r2SCAN on HSE06 geometries predicts that C on Si's site next to F on C's site in 4H-SiC (space group P63mc) (4H polytype, charge 0, spin 1/2, on the hexagonal site of Si and the quasi-cubic site of C, about Cs symmetry) has a total net spin on carbon atoms of 0.74 electrons, a total net spin on fluorine atoms of 0.01 electrons and a total net spin on silicon atoms of 0.25 electrons.

DD-PBE0 on HSE06 geometries gives Sn on C's site next to a vacancy of C in C (space group Fd-3m) (charge -1, spin 1/2, about C2h symmetry) a total net spin on carbon atoms of 0.99 electrons and a total net spin on tin atoms of 0.01 electrons.

PBEsol on HSE06 geometries predicts that a pair made of a carbon dopant on a silicon site and a sodium interstitial in low quartz (silica) (charge 0, spin 1/2, about C1 symmetry) has a total net spin on carbon atoms of 0.63 electrons, a total net spin on sodium atoms of 0.01 electrons, a total net spin on oxygen atoms of 0.32 electrons and a total net spin on silicon atoms of 0.04 electrons.

r2SCAN on HSE06 geometries gives a pair made of a carbon dopant on a nitrogen site and antisite silicon on the nitrogen sublattice in beta-silicon nitride (charge -1, spin 1/2, on the N site with 3 Si at a mean 1.73 Å and the N site with 3 Si at a mean 1.73 Å, about C1 symmetry) (remark: this charge is never the stable one) a total net spin on carbon atoms of 0.09 electrons, a total net spin on nitrogen atoms of 0.27 electrons and a total net spin on silicon atoms of 0.64 electrons.